## SrGeSeO6 [P312]
DFT-PBEsol results
remark: doubtful
hole mass (harmonic mean over directions): 4.630 m_e

## Ge1 O8 Sn3 [No. 115]
DFT-r2SCAN results
lattice constant a: 3.932 Å
lattice constant c: 9.947 Å
density: 6.011 g/cm³
mean distance to the nearest neighbour: 1.980 Å
shortest distance from O to its first shell of neighbours: 1.850 Å
longest distance from O to its first shell of neighbours: 2.099 Å

## Br1 Cl1 Fr2 I4 K4 [No. 8]
DFT-PBEsol results
formation energy: -1.69 eV/atom

## In1 W1 Zr2 [No. 123]
PET-OMat-S (machine-learned potential) results
shear modulus (Hill average): 50.50 GPa
Young's modulus (Hill average): 132.2 GPa
elastic constant C11: 193.8 GPa
elastic constant C12: 97.58 GPa
elastic constant C13: 87.73 GPa
elastic constant C33: 130.4 GPa

## Ga1 Hf4 Zn1 [No. 97]
DFT-PBEsol results
density of states within about 0.2 eV of the Fermi level: 0.857 states/eV per atom
shear modulus (Hill average): 56.35 GPa
Young's modulus (Hill average): 146.4 GPa
elastic constant C11: 198.4 GPa
elastic constant C12: 73.78 GPa
elastic constant C13: 98.43 GPa

## Ba1 Ca1 Ge2 Zn2 [No. 164]
MACE-MPA-0 (machine-learned potential) results
bulk modulus: 40 GPa

## Cd5Hg3S8 [P3m1], -3% biaxial strain in the (0001) plane
DFT-r2SCAN results
lowest optical phonon at the zone centre (negative if imaginary): 14.72 cm⁻¹

## CoAs2 [P21/c]
HSEsol results
calculated smallest direct gap: 0.382 eV
measured: band gap = 0.35 eV (thermal gap, approximate)

## As2 Mo5 P3 [No. 187]
DFT-PBEsol results
resistivity at 300 K: 12.7 μΩ cm

## Li1 Na1 O2 Zn1 [No. 156]
DFT-PBEsol results
volume: 10.8 Å³/atom

## Hf2 La1 Na1 O6 [No. 146]
DFT-r2SCAN results
lowest optical phonon at the zone centre (negative if imaginary): 63.63 cm⁻¹
mean electronic relative permittivity: 4.237
long-wavelength refractive index (mean over directions): 2.058
birefringence (extraordinary less ordinary index): -0.044

## K2ThSnSe2S2 [P2/m]
DFT-r2SCAN results
remark: doubtful
hole mass (harmonic mean over directions): 0.528 m_e